Comparing methods with experiment: density

UAsTe (I4/mmm): calculated: r2SCAN+rVV10 9.5 g/cm³; PBEsol 10.35 g/cm³; PBE 9.7 g/cm³; r²SCAN 9.36 g/cm³ | expt.: 9.836 g/cm³ (UGeTe type, X-ray diffraction)
Li2B4O7 (I41cd): calculated: PBEsol 2.37 g/cm³; r2SCAN+rVV10 2.48 g/cm³; r²SCAN 2.41 g/cm³; HSE06 2.33 g/cm³ | expt.: 2.437 g/cm³ (diomignite, calculated from X-ray cell); 2.44 g/cm³ (diomignite, natural mineral, directly measured); 2.42 g/cm³; 2.45 g/cm³ (single crystal)
MoOCl2 (C2/m): calculated: r2SCAN+rVV10 4.01 g/cm³ | expt.: 3.9 g/cm³ (monoclinic)
cebaite Ba3Ce2(CO3)5F2: calculated: r2SCAN+U 4.77 g/cm³ | expt.: 4.81 g/cm³ (cebaite-(Ce), monoclinic, calculated from X-ray cell)
NaAuF4 (I4/mcm): calculated: PBEsol 5.88 g/cm³; r²SCAN 5.98 g/cm³; PBE0 5.7 g/cm³; PBE 5.451 g/cm³; HSE06 5.7 g/cm³ | expt.: 5.88 g/cm³ (KBrF4 type, powder, X-ray density)
alpha-FeSO3·3H2O: calculated: r2SCAN+U+rVV10 2.52 g/cm³ | expt.: 2.55 g/cm³
AuBe5-type UNi5: calculated: PBEsol 11.92 g/cm³; r²SCAN 11.71 g/cm³ | expt.: 11.3 g/cm³; 11.31 g/cm³ (face-centered cubic)
IrPSe (P213): calculated: rev-vdW-DF2 10.05 g/cm³; r²SCAN 10.13 g/cm³; r2SCAN+rVV10 10.21 g/cm³; HSE06+D3 10.63 g/cm³; HSE06 10.3 g/cm³ | expt.: 10.3 g/cm³ (pyrite type, 298 K, ordered, X-ray density)
DyP (Fm-3m): calculated: PBEsol 7.35 g/cm³; r²SCAN 7.07 g/cm³; r2SCAN+rVV10 7.14 g/cm³ | expt.: 7.107 g/cm³ (X-ray)
letovicite (N3H13S2O8): calculated: r2SCAN+rVV10 1.92 g/cm³ | expt.: 1.83 g/cm³ (letovicite, artificial)
strontianite (SrCO3) (Pnma): calculated: HSE06 3.74 g/cm³; PBE 3.65 g/cm³; PBEsol 3.838 g/cm³; HSE06+D3 3.88 g/cm³; r²SCAN 3.8 g/cm³ | expt.: 3.7 g/cm³ (288 to 298 K); 3.76 g/cm³ (strontianite, specific gravity, pure); 3.72 g/cm³ (strontianite)
monoclinic ThC2: calculated: vdW-DF3-opt2 9.23 g/cm³; r2SCAN+rVV10 9.14 g/cm³; r²SCAN 9.05 g/cm³ | expt.: 8.96 g/cm³ (monoclinic); 9 g/cm³ (monoclinic, 298 K)